First-principles data

an O vacancy holding one H in amorphous In-Ga oxide (In:Ga = 1:2) (charge +1, with H bonded to In at 1.90 Å, In at 1.98 Å, In at 2.45 Å, and 2.39 Å from the nearest O) was studied in DFT (r2SCAN) (remark: a learned potential made the glass; this method's wavenumbers just missed their lab check), where its highest-frequency H vibrational mode (harmonic) equals 1449 cm⁻¹ and its Bader charge of H equals -0.46 e. Within rev-vdW-DF2, a parallel bilayer of SnS2 on HfS2 in AbC CaB stacking (sites lettered from the bottom, anions in capitals, strained to a common lattice) (remark: not checked against measurements) is found to have an out-of-plane potential difference (top minus bottom, in vacuum) of 90.2 mV. Within optB88-vdW//rev-vdW-DF2, the reaction Ru(acac)2* + H* → Ru(acac)* + Hacac* on Al-terminated RuAl(100) (Hacac: acetylacetone (enol), acac: acetylacetonate) (remark: this method puts whole depositions too far uphill) is found to have a reaction energy at infinite separation of the adsorbed species of 0.59 eV. Within DFT (r2SCAN), substitutional N on the O site in amorphous In-Zn-O (In:Zn = 1:5) (charge 0, with N bonded to Zn at 1.89 Å, Zn at 1.90 Å, Zn at 1.91 Å, In at 2.25 Å) (remark: a learned potential made the glass) is found to have an atoms-in-molecules (AIM) charge on that nitrogen atom of -1.31 e. Within rev-vdW-DF2, BH adsorbed on Mo(110) precovered with 10.7 F per nm² (1.12 nm² cell) (remark: this method missed its lab check on clean surfaces; the layer rearranges into a higher form than its reference, and a lower one may exist; the layer has a lower arrangement that the search missed) is found to have an E_f (vs. BH3(g), H2(g)) of -1.44 eV and an E_ads − E_ads(clean surface), positive if weaker of 0.21 eV. Within PBE0-D4//rev-vdW-DF2, solid AsF5 (molecular crystal, space group P63/mmc, 2 formula units per primitive cell) (remark: the same calculation in rev-vdW-DF2 missed its lab check on differences between like compounds; melting and decomposition are ignored) is found to have a decadic logarithm of the saturation pressure p_sat in Pa at -175 °C of -6.1, a decadic logarithm of the saturation pressure p_sat in Pa at -125 °C of 0.3, a decadic logarithm of the saturation pressure p_sat in Pa at -75 °C of 3.5, a decadic logarithm of the saturation pressure p_sat in Pa at 25 °C of 6.5 and a sublimation point at 1 Torr of 173 K. Within HSE06-D3(BJ)//r2SCAN+rVV10, the reaction C4H12NOSi* + H2 → C4H13NOSi + H* at a full inhibitor layer of bis(dimethylamino)dimethylsilane (bound by SiMe2(NMe2)2 + H* → SiC4H12N* + C2H7N; 1.7 per nm²) on amorphous HfO2 surface bearing 6.7 OH groups per nm² (1.19 nm² cell) (remark: r2SCAN+rVV10 missed its lab check on layers' densities and losses; one patch of a glass that a learned potential made) is found to have an ETS − EIS, with the adsorbed state as initial state (IS) of 1.38 eV, a transition-state energy relative to the separated reactants of 1.29 eV, a final-state energy with products adsorbed, relative to reactants at infinite separation of 0.76 eV, a reaction energy from the separated reactants to the separated products of 2.46 eV and an energy required to desorb the gaseous product of 1.70 eV. Within r2SCAN+rVV10, the band of the bend of NH bonded to three Ti (the 2nd highest in wavenumber of 3 such; 10 modes per cell) on TiN(111), with a full layer of NH in the places of the next N (0.9 nm² cell) (remark: not checked against measurements; an idealized termination; less sure, as it couples to atoms that were held) is found to have an out-of-plane IR intensity per cell of 0.0 km/mol. an unsupported w-GaN(11-20) film (P6_3mc, 10 cation layers) (with 4 H2O taken up on each face per 29 Å² cell) was studied in one-shot HSE06 on r2SCAN+rVV10 orbitals and geometries (remark: not checked against measurements), where its total energy referenced to the bulk P63mc wurtzite crystal and isolated H2O molecules (T = 0 K) equals -232.0 meV per cation. Within LAK on r2SCAN geometries, a Zn atom (bonded to 5 O; 3.57 Å from the defect) at an O vacancy (charge 0; the missing O was bonded to 2 Ga and 1 Zn; nearest metals Ga at 1.3 Å, Ga at 1.3 Å, Zn at 3.0 Å, Zn at 3.0 Å and Zn at 3.5 Å) in amorphous In-Ga-Zn oxide (In:Ga:Zn = 1:3:6) (remark: such values missed their lab check; a learned potential made the glass; includes a lasting rearrangement of the glass) is found to have a C_Q(⁶⁷Zn) of -25.4 MHz. Cl on O's site in alpha-TeO2 [P41212] was studied in DD-RSH-CAM (remark: this method missed its lab check), where its most positive stable charge state equals 1 e and its lower limit of the stable charge states equals -1 e. The reaction SiH4(g) + Cl* → H* + SiH3Cl(g) (exchange with a surface group; the two bonds swap partners) at a surface Si atom that is rebonded to a step on Cl-terminated Si(001)-(2×1) stepped surface whose SB step edges are rebonded (4.73 nm² cell) was studied in RPBE//r2SCAN+rVV10 (remark: not checked against measurements), where its adsorption energy prior to reaction, negative for binding equals 0.24 eV, its reaction energy from separated reactants to separated products equals -0.14 eV, its reaction energy from separated reactants to adsorbed products, before desorption equals 0.69 eV and its energy of desorption of the gaseous product equals -0.84 eV. Within r2SCAN ΔSCF, Ge_Al in AlAs (charge +1, atom: As with 1 Ge at 2.46 Å and 3 Al at 2.49 Å, 2.5 Å from the defect) (remark: such values missed their lab check) is found to have an As 3d core-electron binding energy shift (ΔCEBE) relative to the pristine lattice of 0.72 eV, an initial-state contribution to the As 3d core-level shift relative to the perfect crystal of 0.85 eV and a screening contribution to the As 3d binding-energy shift with respect to the pristine crystal of -0.13 eV. Within RPBE//r2SCAN+rVV10, the reaction Ga* + MoF6(g) → [1 Mo in Ga's place, with 3 F adsorbed]* + GaF3(g) at a top Ga atom (originally bonded to 3 O) on bare (010) face of beta-phase Ga2O3 (1.37 nm² cell) (remark: not checked against measurements; the surface is metastable, as it has a lower form) is found to have a ΔE of the conversion reaction of -3.38 eV. Within HSE06 on r2SCAN geometries, Zr-doped InGaZnO4 (R3m, 25% of Zn sites substituted, 3.1×10²¹ cm⁻³) (crystal with Ga and Zn in separate layers, periodic array of neutral dopants, at the undoped r2SCAN lattice, no spin-orbit coupling) (remark: not checked against measurements) is found to have a Fermi level referenced to the CBM in the charged, jellium-compensated undoped cell with as many conduction electrons of 2.959 eV. Within rev-vdW-DF2, the CH2N adsorbate on the Al termination of θ-CuAl2(001) with an existing nitrogen adlayer of 8.2 atoms nm⁻² (1.46 nm² cell) (remark: the surface itself rearranges; the layer rearranges into a higher form than its reference, and a lower one may exist; the search may have missed a lower arrangement of the layer; may include a further rebuilding of the surface) is found to have a shortest adsorbate-to-substrate C–Al bond distance of 2.00 Å, a shortest adsorbate-to-substrate N–Al bond distance of 1.81 Å, a C–H bond length in the adsorbate of 1.11 Å and a C–N bond length in the adsorbate of 1.48 Å. Within RPBE//r2SCAN+rVV10, the reaction O-H* + B2H6 → O-B2H5* + H2 (first ligand exchange) on α-cristobalite SiO2(101) with 4.9 single Si-OH groups per nm² (1.63 nm² cell) (remark: r2SCAN+rVV10 missed its lab check on barriers; a lower path may exist; other bonds change too) is found to have a surface reaction barrier from the adsorbed reactant, E_act of 0.98 eV, a transition-state energy relative to the separated reactants of 1.10 eV, a reverse barrier from the adsorbed products of 0.67 eV and an Ea,overall incl. desorption (largest energy increase from any state to a later one) of 1.10 eV. Within ωB97M-V/SMD//B3LYP-D4 with 12 explicit outer waters, the dissociation of [In(C3H4N2)(H2O)5]³⁺ into [In(C3H4N2)(OH)(H2O)4]²⁺ and H⁺ in water (ligand, in any protonation state: imidazole) (remark: this method missed its lab check; the method's mean absolute error on like measurements is 1.6 log units) is found to have an acid dissociation exponent at 25 °C of 5.4 and a standard free energy of reaction (ΔG°_r, 25 °C) of 30.6 kJ mol⁻¹. A Ga atom (bonded to 4 O; 3.66 Å from the defect) at interstitial H (charge -1; as H on metal; nearest metals Zn at 1.7 Å, Ga at 1.7 Å, Ga at 3.1 Å, Ga at 3.4 Å and Zn at 3.5 Å) in amorphous 2:2:1 indium-gallium-zinc oxide was studied in HSE06 on r2SCAN geometries (remark: such values missed their lab check; a learned potential made the glass; usually not the lowest form at this charge), where its quadrupole interaction constant C_Q of the ⁷¹Ga nucleus equals 16.7 MHz. F atom loss from gaseous CFClBr to form CClBr was studied in B2GP-PLYP-D3(BJ)//ωB97X-D3(BJ) (remark: not checked against measurements), where its bond dissociation energy D_0 equals 4.21 eV. the hcp Ru(0001) / D023 Al3Zr(114) junction (listed from the bottom up, matched at 28:3 surface cells, strained by up to 1.1%, each crystal's close-packed rows turned from the last one's by 13°) was studied in LAK + Landauer transport (remark: the same calculation in r2SCAN missed its lab check on sharp joins of pure metals; an idealized interface), where its Sharvin-corrected specific resistance equals 1.95 fΩ m², its mean electron reflectivity seen from the lower Ru equals 83.4 %, its averaged electron reflection probability from the overlying Al3Zr side equals 26.4 % and its Landauer conductance divided by cross-sectional area equals 0.2815 ×10¹⁵ S/m². the gas-phase reaction [Cu(Me-amd)]2 → 2 Cu(Me-amd) (Me-amd: N,N'-dimethylacetamidinato) was studied in PBE0-D3(BJ) (remark: not checked against measurements), where its 298 K dissociation enthalpy equals 413.0 kJ mol⁻¹ and its ΔS_rxn at 298 K and 1 bar equals 234 J/(mol K). rutile TiO2 with 6 Zr for Ti in 8 formula units (one quasi-random cell, stress-free, space group Cm) was studied in r2SCAN+rVV10 (remark: not checked against measurements), where its effective coordination number (ECN) of zirconium equals 6, its largest deviation of Zr from its ideal lattice site equals 0.09 Å and its largest deviation of O from its ideal lattice site equals 0.14 Å. Within ωB97M-V//r2SCAN+rVV10, AlMe3 adsorbed on amorphous InGaZnO4 with 6.9 OH per nm² (coverage 0.86 per nm², reacted: split into AlC2H6 (on O) and CH3 (on Ga), 1 Al-C bond opened) (remark: not checked against measurements; one small patch, and a learned potential made the glass; counts from the monomer, though the vapour can be largely dimers; the surface is metastable, as it has a lower form; other products may be lower) is found to have an E_ads for reactive adsorption from the gas phase (negative if exothermic) of -2.92 eV. the gas-phase dissociative electron attachment e⁻ + Sn(tBu)(NMe2) → Sn(tBu)⁻ + NMe2 was studied in PBE0-D3(BJ)//ωB97X-D3(BJ) (remark: not checked against measurements), where its thermochemical threshold Eth(0 K) equals 1.43 eV. gaseous Ir(NMe2)2⁻ (singlet, anion of: bis(dimethylamido)iridium) was studied in B2GP-PLYP-D3(BJ)//ωB97X-D3(BJ), where its Eel(S = 1) − Eel(S = 0) equals 0.65 eV. an O vacancy in amorphous In-Ga-Zn oxide (In:Ga:Zn = 2:3:1) (174-atom sample no. 6) was studied in HSE06 (relaxed in HSE06) + transition-state theory with r2SCAN prefactors (remark: a learned potential made the glass; not checked against measurements; a lower path may be missing), where its log₁₀ Dq (cm² s⁻¹), q = +2, at 100 °C equals -24.8, its log₁₀ Dq (cm² s⁻¹), q = +2, at 200 °C equals -19.9, its log₁₀ Dq (cm² s⁻¹), q = +2, at 300 °C equals -16.6 and its log₁₀ Dq (cm² s⁻¹), q = +2, at 400 °C equals -14.4. Within rev-vdW-DF2, an interstitial O atom in the subsurface layers of the Ni/Si-terminated NiSi(111) slab (axes b < a < c, the most weakly bound atom of an adsorbed layer of 5.2 O atoms/nm² (4 per cell), with the others left on the surface, most stable site up to 2.15 Å deep) (remark: the layer reconstructs the surface, and other reconstructions may be lower) is found to have a frequency ν of the softest of the three localized O modes with the host held fixed of 452 cm⁻¹, a middle of three vibrational eigenfrequencies with only the O atom free to move of 483 cm⁻¹ and a frozen-host frequency of the hardest of the three vibrational modes of the oxygen atom of 631 cm⁻¹. WSi2 [I4/mmm, #139] (C11b structure, in biaxial tension in (110), equal strains in the plane, free along its normal) was studied in DFT (r2SCAN) (remark: past the first instability in r2SCAN), where its lowest vibrational frequency of a small supercell biaxially strained by 10% (rigid translations removed, imaginary shown as negative) equals -2.55 THz and its lowest vibrational frequency of a small supercell biaxially strained by 12% (rigid translations removed, imaginary shown as negative) equals -4.04 THz. H_O in WO3 [P21/c, #14] (on the 4e site with 2 W neighbours at a mean 1.91 Å, with the pure elements as reservoirs) was studied in rev-vdW-DF2 with HSE06 band edges (remark: a lower state may be missing; not checked against measurements), where its midgap formation energy equals 2.28 eV and its most stable charge state with the Fermi level at midgap equals 1 e. Within ωB97M-V/SMD//B3LYP-D4 with no outer waters, [Zn(C2H4NO2)(H2O)4]⁺ in aqueous solution (octahedral, singlet, ligand bound by 1 O on N and 1 carbonyl O, protonated at amide N; ligand, in any protonation state: acetohydroxamate) is found to have a q_IAO(Zn) of 1.56 e, an intrinsic atomic orbital charge on the acetohydroxamate ligand of -0.80 e, a mean IAO fragment charge per aquo ligand of 0.06 e and a q_IAO(most positive H) of 0.434 e. O_i defect in amorphous Ga-Zn oxide, cation ratio Ga:Zn = 2:1 (at a site where it rests at charge 0 as a peroxide ion, with O bonded to Ga at 1.90 Å, Zn at 2.15 Å, Zn at 2.31 Å, and O bonded to Zn at 2.01 Å, Zn at 2.04 Å) was studied in DFT (r2SCAN) (remark: a learned potential made the glass; not checked against measurements, and a related check on crystals missed; the RPA puts such levels lower in energy; one site in one model), where its Ec − ε(2-/0) equals 1.38 eV.